- Mo4Cr3 (P6/mmm), neutral missing Mo atom (v_{Mo}) (14-fold site), simulation box of 28 atoms: TM D(E) averaged from about 0.4 eV below to about 0.4 eV above EF 0.985 states/eV per atom
- Al3GaB8 (Fmmm): OFR2 D(E) averaged from about 0.4 eV below to about 0.4 eV above EF 0.132 states/eV per atom
- Pd2Hf3Si4 (C2/m): rMS-RPBEl computed band-gap energy 0.00 eV
- Ni7As2Te (I4/mmm), (100) surface, 3.8 Å film: DFT-PBEsol D(E) averaged from about 0.2 eV below to about 0.2 eV above EF 0.800 states/eV per atom
- Sn3Pt2S10 (C2/m), sheet, 2-layer stack: r²SCAN+rVV10 harmonic mean of the directional hole effective masses 1.338 m_0
- Pd8AuZn2 (C2/m), (001) surface, 17.8 Å film: DFT-r2SCAN surface energy 1.73 J m⁻²
- Sc3Ru2Au (P4/mmm), neutral C interstitial (C_{i}), simulation box of 24 atoms: DFT-PBEsol D(E) averaged from about 0.4 eV below to about 0.4 eV above EF 0.480 states/eV per atom
- Au5Ag2In6Sb2 (P1), In-site Ge (Ge_{In}) (site 4 of 6), substituted fraction x = 1/12: DFT-HSE06 substitutional energy 0.84 eV
- TiCu2 (P63/mmc), Cu-site Zn (Zn_{Cu}) (site 1 of 2), substituted fraction x = 1/24: DFT-PBEsol D(E) averaged from about 0.4 eV below to about 0.4 eV above EF 1.037 states/eV per atom, electron spin polarization in an energy window around EF 24.78 %, total magnetic moment per cell 15.58 μ_B, largest atomic spin magnetic moment 0.961 μ_B
- Hf5Te4 (I4/m), Hf-site Mo (Mo_{Hf}) (12-fold site), doped with 10% molybdenum: DFT-r2SCAN lattice parameter along the a axis 10.56 angstrom, c-axis length 3.846 angstrom, ⟨dNN⟩ (dopant site, 12-fold coordination) 3.035 angstrom, ΔV_atom/V_atom -1.452 %
- CdHgS2 (I-42d), neutral missing S atom (v_{S}), pure-element reservoirs, 32-atom supercell: vdW-DF2 (remark: doubtful: it includes the strain energy of another functional's geometry) E_f 0.76 eV
- In2Au6SnSb (Pmm2): DFT-PBEsol average volume per atom 20.7 Å^3/atom
- Y5Bi4Se (I4/m), (100) surface, 14.5 Å film: DFT-PBEsol WF 3.69 eV
- Na2AuCoO4 (Amm2), N substituting for O (5-fold site), 1 in 16: DFT-HSE06 (remark: not the ground state) lattice parameter along the a axis 5.646 angstrom, lattice parameter b 3.681 angstrom, c-axis length 11.12 angstrom, ⟨dNN⟩ (dopant site, 2-fold coordination) 1.889 angstrom, ΔV_atom/V_atom 0.576 %
- SrB2C2 (I4/mcm), (100)-oriented surface, 10.8 Å slab: LAK (remark: doubtful: it includes the strain energy of another functional's geometry) surface energy 1.82 J m⁻²
- Y2PtSi (Amm2), (010)-oriented surface, 7.9 Å slab: DFT-r2SCAN mean nearest-neighbor separation 2.706 angstrom, height difference between the highest and lowest nuclei in the film 6.057 angstrom, smallest interatomic separation 2.368 angstrom
- Ba5Ag (P4/mmm), Ag-site Mg (Mg_{Ag}), substituted fraction x = 1/4: DFT-PBEsol D(E) averaged from about 0.4 eV below to about 0.4 eV above EF 1.417 states/eV per atom
- Pt3Pd2 (I4/mmm), (110) surface, 7.8 Å film: r²SCAN+SOC surface energy 1.94 J m⁻²
- CaGe3S4 (Pm), Cu substituting for Ca, 1 in 4: MGGAC computed widest band gap in the vicinity of the Fermi level 0.777 eV, computed energy separation between the highest filled and lowest empty states 0.000 eV
- CuGeAsSe (R3m): DFT (LDA) (remark: doubtful: it includes the strain energy of another functional's geometry) heat of formation -0.13 eV per atom
- SrNbNO2 (I4cm): MACE-MPA-0+D3(BJ) (machine-learned potential) elastic stiffness constant C44 82.17 GPa, Poisson's ratio νH in the Hill approximation 0.268, longitudinal sound velocity vl (polycrystalline) 6.833 km s⁻¹, transverse sound velocity vt of the polycrystalline aggregate 3.846 km s⁻¹, Debye temperature derived from elastic moduli 536.3 K
- Sr3Cr2O8 (C2), neutral missing Sr atom (v_{Sr}) (8-fold site), simulation box of 26 atoms: PBEsol+DMFT largest local d moment surviving at long times in the paramagnet 1.032 μ_B, max. d-shell μ_inst 1.829 μ_B
- Ba2Ir3O9 (I23), O-site N (N_{O}) (site 1 of 2), substituted fraction x = 1/18: DFT-HSE06 D(E) averaged from about 0.4 eV below to about 0.4 eV above EF 0.235 states/eV per atom
- CaCu3Sn4O12 (Im-3), neutral missing Cu atom (v_{Cu}), simulation box of 40 atoms: DFT-r2SCAN average outward displacement of the defect's nearest neighbors 0.213 angstrom, max. displacement of host atoms 0.270 angstrom